With DFT (PBEsol), we obtain for P21/c HfO2 with 6.25% of the cations replaced by Ti (clamped to the polar phase's (001) plane at 0% biaxial strain, in its own lowest orientation, one quasi-random Hf30Ti2O64 cell) (remark: not checked against measurements) an εr^S (static, mean) of 19.5, a strain-clamped static relative permittivity normal to the film, longest cell axis out of plane and unique twofold axis in plane of 16.0, an average ion-clamped dielectric constant ε∞ of 5.12, a smallest eigenvalue of the static εr tensor at zero strain change of 15.5, a middle principal static relative permittivity at fixed strain of 21.0 and a largest principal static relative permittivity ε^S of 21.9.
With r²SCAN molecular dynamics, we obtain for one impact of a neutral 35 eV Ar atom on pristine copper (111) surface (incident along the normal, aimed at a point 0.1 Å from the highest Cu atom, on a line that passes 0.10 Å from Cu at the top and 1.36 Å from Cu 2.1 Å below the top, slab at 0 K, at the moment of the greatest force on the projectile) (remark: one trajectory, not a mean) a force acting on the projectile of 96.6 eV/Å, a nearest-neighbour projectile–Cu separation dNN of 1.31 Å, a projectile position along the inward surface normal, with the highest host atom as zero of -1.19 Å and a projectile kinetic energy Ek of 4.93 eV.
Calculations on reacted SiH2Cl2 (split into SiH2 (on O) and 2 × Cl (on Al)) on clean α-Al2O3(0001) (coverage 0.73 per nm²) with r²SCAN on r²SCAN+rVV10 geometries (remark: other products may be lower) yield an E_vac(with adsorbate) − E_vac(without adsorbate) of 1.41 eV.
Calculations on the H⁻ + SiF3⁺ ion-pair channel of gas-phase SiHF3 under electron impact with PBE0-D3(BJ)//ωB97X-D3(BJ) (remark: not checked against measurements) yield a thermodynamic energy threshold E_thr at 0 K of 12.70 eV.
Calculations on Au self-diffusion along the Σ7 (321)[-111] symmetric tilt grain boundary in fcc Au with RPBE (remark: the same calculation in r2SCAN missed its lab check) yield an Au vacancy formation energy of 0.24 eV and an E^f_SIA (Au) of 0.55 eV.
With transition-state theory on ωB97M-V//r²SCAN+rVV10 (no better than guessing on published processes), we obtain for the initial uptake of tricarbonyl(trimethylenemethane)ruthenium with no inhibitor on hydrogen-terminated silicon (100) (2×1, one hydrogen per dimer atom) compared to amorphous SiO2 with 4.1 OH groups per square nanometer (precursor at 10 Pa) (remark: r2SCAN+rVV10 missed its lab check on sticking probabilities; first steps on ideal surfaces, not a film's selectivity; one patch of a glass that a learned potential made; the limits are for a further step that takes 1 s or no time; the reference surface relaxed to a lower form; the slab has a lower form; this approach missed its lab check on selectivity; uptake on H-terminated Si is rough) a log10 relative uptake rate (H-terminated Si vs. SiO2, 350 °C, lower limit) of -6.3 and an upper limit on the base-10 logarithm of the ratio of precursor uptake rates on hydrogen-passivated silicon versus SiO2 at 350 °C of -3.5.
Calculations on a C atom (in C8H20MoN3; bonded to N and 3 C; one of 2 alike) of the adsorbed product of the step O-Mo(NtBu)2(NMe2)* + NH3 → O-Mo(NtBu)2(NH2)* + HNMe2 (earlier: Mo(NtBu)2(NMe2)2 binds at O-H and loses NMe2 as HNMe2) on low-cristobalite SiO2 (101) facet terminated by single silanols at 4.9/nm² (coverage 0.61 per nm²) with r²SCAN on r²SCAN+rVV10 geometries (remark: the product may have lower forms) yield a ground-state partial charge on C from Bader analysis of 0.45 e, a final-state Bader charge of C, including the core-hole charge of -0.67 e, an extra electrons in the adsorbate's Bader volumes with the core hole relative to the ground state (overestimate of charge transfer) of 0.12 and a spread of the C 1s initial-state shifts across like atoms (highest minus lowest) of 0.19 eV.
With r²SCAN+rVV10, we obtain for a single Ru adatom on bare rutile TiO2(110) (unreacted with the surface) (remark: this method missed its lab check; depends on the slab's thickness) an energy released on adsorbing a free atom from vacuum (positive if exothermic) of 2.50 eV.
Calculations on tetragonal Hf0.5Zr0.5O2 (P42/nmc) whose cation sites are 6.25% Gd and 6.25% Sc and whose O sites are 3.12% vacant for charge compensation (stress-free, one quasi-random Hf14Zr14Gd2Sc2O62 cell) with DFT-LDA (remark: not checked against measurements) yield a shortest edge length of the pseudo-cubic unit cell of 5.040 Å, a length of the middle pseudocubic axis of 5.041 Å and a longest edge of the pseudocubic cell of 5.083 Å.
Calculations on the transition state of the gas-phase oxygen transfer RhCp + N2O → RhOCp + N2 (triplet path) with ωB97X-D3(BJ) yield a breaking nitrogen–oxygen bond distance of 1.56 Å, a Mayer bond index of the breaking N···O bond of 0.74, an incipient Rh–O bond distance of 1.98 Å and a MBO(Rh···O) for the bond being formed of 0.63.
Calculations on gaseous GaMe3(SMe2) with PBE0-D3(BJ) yield a dipole moment μ of 3.71 D, a HOMO level of -6.85 eV, a calculated HOMO-LUMO energy gap of 6.47 eV, a ZPE of 484.1 kJ/mol, an absolute entropy at 298 K (standard state) of 493 J/(mol K) and a strongest IR band position (harmonic) of 738 cm^-1.
With one-shot HSE06 on r²SCAN+rVV10 orbitals and geometries, we obtain for a substrate-free ZrO2 film 5 cation layers thick, cut parallel to the (101) plane of the tetragonal P42/nmc crystal (indexed on a 3.6 × 3.6 × 5.2 Å cell, with 5 H2O taken up on each face per 45 Å² cell) (remark: not checked against measurements; some molecules are loosely bound and turn easily; sensitive to the arrangement of H) an IE shift vs. bare film (from bulk Ev, avg. of both faces) of -1.60 eV.
Calculations on the reaction Si-O + H2O → Si-OH + H-O of one molecule with one Si-O bond in amorphous phase of MgSiO3 (at one 1.71 Å bond picked for a low product, with the attacked Si bonded to 4 O, and the leaving O to 2 Si and 1 Mg at angles of 112° and 112° to the bond) with PBE0-D3(BJ) on r²SCAN+rVV10 geometries (remark: a learned potential made the glass) yield a calculated band gap at Γ of the host cell before the molecule is added of 5.90 eV, a calculated zone-center band gap of the supercell with the intact molecule next to the reaction site of 5.84 eV, a calculated supercell bandgap at the Γ point in the transition state of 5.95 eV and a calculated Γ-point band gap of the product supercell of 6.27 eV.
With rev-vdW-DF2//r²SCAN+rVV10, we obtain for AlMe2Cl adsorbed on β-Si3N4(0001) with 6.0 OH and 6.0 NH per nm² (coverage 0.67 per nm², intact) (remark: not checked against measurements; the surface is metastable, as it has a lower form; a bond of the surface opens) an adsorption energy relative to half a free dimethylaluminum chloride molecule, [AlMe2Cl]2 of -0.78 eV.
With r²SCAN+rVV10, we obtain for MeOH adsorbed on bare monoclinic WO3(001) (coverage 0.92 per nm², intact) an E_def(surface) of 0.26 eV, an E(adsorbate in adsorbed geometry) − E(relaxed free adsorbate) of 0.04 eV, an interaction energy between the distorted adsorbate and distorted surface of -1.67 eV, an Ec^nl contribution to E_ads of -0.26 eV, an adsorption-induced change in zero-point energy of 0.08 eV and a largest harmonic wavenumber of the adsorbed species of 3492 cm^-1.
With r²SCAN+rVV10, we obtain for a surface Rh atom (bonded to 9 Rh, and to Zn of the adsorbate; level with the adsorbate-free surface's top heavy atom; one of 3 alike) beside the adsorbed product of the step ZnEt2 → ZnEt* + Et* on pristine rhodium (111) substrate (coverage 1.01 per nm²) (remark: the product may have lower forms) a min. Rh-Rh bond distance of 2.65 Å, a longest Rh–Rh bond of 2.72 Å and a Rh–Zn bond length to the adsorbate of 2.59 Å.
With r²SCAN+rVV10 on rescaled rev-vdW-DF2 geometries, we obtain for Cu_Si in ScSi(010) (Sc-terminated, site depth 0.4 Å) (axes c < a < b) (remark: the same calculation in rev-vdW-DF2 missed its lab check on pure metals) an E_f(Cu_Si) with respect to solid Cu and Si of 1.05 eV.
Calculations on Si-Ge bond breaking by HF2⁻(aq) in SiGe modeled as a SiH(GeH3)F-GeH3 cluster (3 further explicit waters, etchant at 1 mol/L, associative path) with ωB97M-V/SMD//B3LYP-D4 (remark: this method missed its lab check; rough, as its top isn't a saddle; B3LYP-D4 and ωB97M-V disagree, so the saddle may be misplaced; ωB97M-V's barriers for Ge and SiGe are far above those from measured etch rates) yield a contribution of the gas-phase electronic energy to Δ‡G at T = 25 °C of -56.2 kJ/mol, a continuum solvation component of the Gibbs free energy barrier at 25 °C of 47.6 kJ/mol, a zero-point correction to the Gibbs free energy barrier at 25 °C of 2.3 kJ/mol, a thermal enthalpy term ΔH‡_therm of the Gibbs energy of activation at 25 °C of 1.5 kJ/mol and an activation entropy term −TΔS‡ at 25 °C of 50.9 kJ/mol.
With HSE06 hybrid DFT, we obtain for a Si vacancy with added H near the interface of HfO2/SiO2 on Si0.75Ge0.25(001) strained to Si (3.1 Å into the Si0.75Ge0.25 from interface 1, the upper (001) face of Si0.75Ge0.25 against SiO2) (remark: one site in one model) an integrated spin density in charge state 0 of 1 μ_B, a shortest bond length of the H atom, to Si, charge state 0 of 1.487 Å, an intrinsic atomic orbital charge, H atom, q = 0 of -0.09 e and a largest local magnetic moment by Hirshfeld analysis, on Si, charge state 0 of 0.48 μ_B.
With r²SCAN+rVV10, we obtain for polar orthorhombic (Pca21) ZrO2 with Mg on 3.12% of the cation sites and compensating vacancies on 1.56% of the O sites (clamped to the polar phase's (001) plane at -1% biaxial strain, in its own lowest orientation, one quasi-random Zr31MgO63 cell) (remark: not checked against measurements) a shortest edge length of the pseudo-cubic unit cell of 5.008 Å, a length of the middle pseudocubic axis of 5.126 Å and a longest edge of the pseudocubic cell of 5.209 Å.
Calculations on the second transition state in the aqueous cleavage of the Si-Si bond of Si(GeH3)(SiH3)(OH)-SiH3 (a cluster model of SiGe) by HF (3 further explicit waters, etchant at 1 mol/L, associative path; at this point: Si-Si breaks and 2 H transfers) with ωB97M-V/SMD//B3LYP-D4 yield a WBI(Si–Si_leaving) of 0.07, a charge of the central Si in Knizia's intrinsic atomic orbital scheme of 1.13 e and an IAO charge q(Si) of the leaving atom of -0.25 e.
With r²SCAN+rVV10//rev-vdW-DF2, we obtain for F adatom on the Ru(0001) surface with an initial Si areal density of 15.7 nm⁻² (1.02 nm² cell) (remark: the same calculation in rev-vdW-DF2 missed its lab check on clean surfaces; the layer is metastable) an adsorption energy (negative values indicate binding) of -5.03 eV and an adsorption energy difference from the bare surface (positive if weaker) of -0.81 eV.
Calculations on the gas-phase dissociative electron attachment e⁻ + HfCl2(NH3) → HfCl2⁻ + NH3 with ωB97M-V//ωB97X-D3(BJ) (remark: not checked against measurements; spin-contaminated) yield a thermodynamic energy threshold E_thr at 0 K of -0.49 eV.
With r2SCAN meta-GGA, we obtain for a free-standing wire, 0.44 nm across and running along [111], of IrAl [No. 221] (6 atoms per repeat, as Al3Ir3) (remark: magnetic here, unlike the bulk, perhaps spuriously) a mean relative bond-length change Δd/d0 on relaxing the ideal bulk-truncated structure of -3.4 % and a maximum wire width measured from nucleus to nucleus of 2.5 Å.
Calculations on the ligand transfer F* + SiCl4 → Cl* + SiFCl3, which hands Cl to a top Al atom (originally bonded to 5 F) on amorphous AlF3 (1.39 nm² cell) with r²SCAN+rVV10 (remark: one site of one small amorphous model) yield a Cl-Al separation at the saddle point (bond formed in the reaction) of 2.28 Å, a Si-F separation at the saddle point (bond formed in the reaction) of 1.79 Å, a r(Si-Cl) at the TS, bond broken of 2.37 Å, a r(F-Al) at the TS, bond broken of 1.86 Å and a lower bound on ν‡, the imaginary frequency at the saddle point of 50 cm^-1.
Calculations on the aqueous oxidation of the Si-B bond of Si(OH)3-BH3⁻ (a cluster model of boron-doped silicon) by H2O2 (3 further explicit waters, etchant at 1 mol/L, one-step oxidation) with ωB97M-V/C-PCM//B3LYP-D4 (remark: this method missed its lab check) yield a reactant-complex free energy at 25 °C, referenced to the free reactants of 9.5 kJ/mol and a ΔG(separated reactants → product complex) at 25 °C of -485.6 kJ/mol.
With r²SCAN + T-matrix and Boltzmann transport, we obtain for Ta substituting for B (TaB) in zinc-blende BP [No. 216] (neutral, 2 unpaired electrons, 1e20 defects/cm³) (remark: this method missed its lab check; leaves out scattering by the defect's spin or reorientation) a mean defect-induced phonon scattering rate at 1.5 THz of 2.6 ns⁻¹, a mean defect-induced phonon scattering rate at 2 THz of 23 ns⁻¹, a mean defect-induced phonon scattering rate at 3 THz of 230 ns⁻¹, a mean defect-induced phonon scattering rate at 4 THz of 46 ns⁻¹, a mean defect-induced phonon scattering rate at 6 THz of 130 ns⁻¹ and a mean defect-induced phonon scattering rate at 8 THz of 190 ns⁻¹.
Calculations on the dissociation of adsorbed Al(CH3)2BrCl into adsorbed Al(CH3)BrCl and CH3 on the Al-terminated Al3Ti(110) surface with optB88-vdW//rev-vdW-DF2 (remark: the same calculation in rev-vdW-DF2 missed its lab check) yield an activation energy from the adsorbed reactant of 0.97 eV.
Calculations on the H–Sn complex (H(i)–Sn(Ge)) in zinc-blende SiGe (an ordered alloy, charge -1, atom: Sn with 4 Si at 2.56 to 2.72 Å, part of the defect) with HSE06 ΔSCF on r²SCAN geometries (remark: such values missed their lab check, which had only other elements; the reference defect: metastable, as the same atoms form a lower defect; one k-point can split like atoms by about 0.3 eV) yield a Sn 3d core-level binding energy shift relative to substitutional Sn on the Ge site in charge state 0 of -0.72 eV.
With r²SCAN molecular dynamics, we obtain for the recoil ejection of S from the surface of monolayer of MoS2 (kick along the outward normal to the S atom, which has 3 S-Mo bonds to the surface and is outermost, 1.40 nm² cell at 0 K, one trajectory after a recoil of 6.535 eV) a ΔE_pot at 8.77 fs of 1.40 eV, a ΔE_pot at 19.62 fs of 3.55 eV, a ΔE_pot at 35.22 fs of 5.25 eV, a ΔE_pot at 55.25 fs of 5.68 eV and a ΔE_pot at 84.97 fs of 5.98 eV.
With ωB97M-V/C-PCM//B3LYP-D4 with no outer waters, we obtain for [Co(H2O)6]^2+ + C7H6N2 <=> [Co(C7H6N2)(H2O)5]^2+ + H2O (aqueous) (ligand, in any protonation state: benzimidazole) (remark: the same calculation in ωB97M-V/SMD missed its lab check) a binding constant expressed as log10 K at 25 °C of 2.2.
With DFT-LDA, we obtain for wurtzite Al0.75Sc0.25N containing 8.33 at.% yttrium relative to total cations ((0001) film at +1% biaxial strain, one quasi-random Al32Sc12Y4N48 cell) (remark: not checked against measurements) an ε11^S (static, ⊥ c) of 10.20 and a low-frequency dielectric constant for E ∥ c, clamped cell of 14.85.